ErNiO2 in R-3m | MACE-MPA-0 (machine-learned potential) (remark: not the ground state) | elastic stiffness coefficient c44: 21.92 GPa | ν_VRH: 0.343 | polycrystalline P-wave velocity: 4.833 km s⁻¹ | transverse wave speed c_T in a polycrystalline solid: 2.361 km s⁻¹ | Debye temperature from elastic constants: 313.8 K
Pd6Ge2Si in P-62m | AM05 (remark: doubtful: it includes the strain energy of another functional's geometry) | heat of formation: -0.67 eV atom⁻¹